Simulation summary

When an ultrathin sheet of ZrSn2S6 in C2/m (2 layers) is calculated with DFT-LDA, the reciprocal of the direction-averaged inverse hole effective mass is 0.310 m0.